{"formula": "CsCl-type IrAl", "xc": "PBEsol", "density of states within about 0.4 eV of the Fermi level [states/eV per atom]": 0.362}
{"formula": "Nb2W2S5Se3", "sg": "P1", "xc": "HISS+SOC", "density of states within about 0.4 eV of the Fermi level [states/eV per atom]": 0.249}
{"formula": "SrAu4ZnIn", "sg": "I-4m2", "case": "neutral V(In), 28-atom cell", "xc": "r2SCAN", "density of states within about 0.4 eV of the Fermi level [states/eV per atom]": 0.290}
{"formula": "CrCo3", "sg": "Pm-3m", "case": "W(Cr), 1 in 8", "xc": "PBEsol", "remark": "doubtful", "density of states within about 0.4 eV of the Fermi level [states/eV per atom]": 1.230, "net spin moment of the cell [μB]": 2.476, "largest spin moment on one atom [μB]": 1.214}
{"formula": "Ba2CaYTe4", "sg": "P2/m", "case": "Zr(Y), 1 in 4", "xc": "r2SCAN+rVV10", "density of states within about 0.4 eV of the Fermi level [states/eV per atom]": 0.344}
{"formula": "Sr3Ag9In2", "sg": "C2/m", "xc": "r2SCAN+SOC", "density of states within about 0.4 eV of the Fermi level [states/eV per atom]": 0.406}
{"formula": "La2Cu2O5", "sg": "Pbam", "xc": "r2SCAN+SOC", "density of states within about 0.4 eV of the Fermi level [states/eV per atom]": 0.237}
{"formula": "HfTa5N6", "sg": "P-3m1", "case": "neutral N(i), 48-atom cell", "xc": "r2SCAN", "density of states within about 0.4 eV of the Fermi level [states/eV per atom]": 0.284}
{"formula": "hcp In", "sg": "P63/mmc", "xc": "HSE06", "density of states within about 0.4 eV of the Fermi level [states/eV per atom]": 0.425}
{"formula": "MgCo4Ga3", "sg": "R-3m", "case": "In(Ga) (8-fold site), 1 in 12", "xc": "HSE12", "density of states within about 0.4 eV of the Fermi level [states/eV per atom]": 0.177}
{"formula": "SnSi3", "sg": "P3m1", "case": "neutral V(Sn) (site 1 of 3), 36-atom cell", "xc": "PBEsol", "density of states within about 0.4 eV of the Fermi level [states/eV per atom]": 0.213}
{"formula": "ZrNi4Cu", "sg": "F-43m", "xc": "r2SCAN+SOC", "density of states within about 0.4 eV of the Fermi level [states/eV per atom]": 0.660}